Simulation summary

1. amorphous SiO2 surface model (OH coverage = 4.1 nm⁻²), band of the bend of CH bonded to two C and Ru (mixed with the C-C stretch of CH bonded to two C and Ru; the 3rd highest in wavenumber of 4 such; 2 modes per cell) at the reacting site before the step O-H* + O-Ru(C5H5)* → (O)2Ru* + CpH (earlier: RuCp2 binds at O-H and loses Cp as CpH), 1.5 nm² per periodic cell: PBEsol (remark: not checked against measurements; one small patch, and a learned potential made the glass; rough, from few k-points) absolute IR intensity A per cell (E ∥ surface, both directions summed) 52 km/mol